DFT results

Crystal & Symmetry & Method & Remark & net spin moment [μB/atom] \\
\hline
Ba$_5$In$_2$Sb$_6$ (barium indium antimonide) & Pbam & r2SCAN+rVV10 & - & 0.00 \\
Mg$_4$Mo$_2$O$_9$ (magnesium molybdenum oxide) & C2/c & r2SCAN+rVV10 & - & 0.13 \\
WSiO$_5$ & P4/n & r2SCAN & - & 0.00 \\
RbIrS$_2$ (rubidium iridium sulfide) & R$\bar{3}$m & r2SCAN & - & 0.00 \\
Zr$_2$CoCuGe$_2$ (zirconium cobalt copper germanide) & P3m1 & r2SCAN+rVV10 & - & 0.00 \\
Ba$_7$Au$_4$P (barium gold phosphide) & Cm & r2SCAN & - & 0.00 \\
spinel Sn3N4 & Fd-3m & r2SCAN+rVV10 & - & 0.00 \\
Sr$_4$Ca$_{11}$CdO$_{16}$ (strontium calcium cadmium oxide) & I4/mmm & r2SCAN0 & - & 0.00 \\
Cu$_7$Ge (copper germanide) & P$\bar{6}$m2 & r2SCAN & - & 0.00 \\
HgAg$_2$GeTe$_3$S & Cm & HSEsol & - & 0.00 \\
AgV$_2$O$_6$ (silver vanadium oxide) & P$\bar{1}$ & r2SCAN+U & - & 0.00 \\
PbZrS$_3$ (lead zirconium sulfide) & Pnma & HSE06+D3 & - & 0.00 \\
CaPbO3 & P-1 & r2SCAN & - & 0.00 \\
La5GaSn2 & I4/mcm & r2SCAN+rVV10 & the magnetic order is undecided & 0.33 \\
Sb2AsSe2 & C2/m & r2SCAN+rVV10 & - & 0.00 \\
Li2TeS3 & P21/c & r2SCAN+rVV10 & - & 0.00 \\